{"formula": "TiN(100) with 3 F substituted for each N at 8.4 per nm², from the bare surface", "case": "recoil ejection of F from the surface, momentum imparted along the outward normal to the topmost atom, F, held to the surface by 1 F-Ti bond, 0.71 nm² surface cell at 0 K", "xc": "DFT (r2SCAN)", "remark": "not checked against measurements", "ΔE for removal of neutral F to infinity (all atoms frozen) [eV]": 6.29}
{"formula": "modified H:Si(110), 1 ML H on top Si sites plus 6.4 H per nm²", "case": "recoil ejection of SiH3 from the surface, SiH3 with 1 Si-Si bond to the surface given a translational kick straight out along the normal, its Si starting 1.36 Å under the highest atom, in a 1.25 nm² cell at 0 K", "xc": "r2SCAN+rVV10 on r2SCAN geometries", "remark": "the same calculation in r2SCAN missed its lab check on differences between elements' cohesive energies", "unrelaxed removal energy of neutral SiH3 (all atoms fixed) [eV]": 3.21}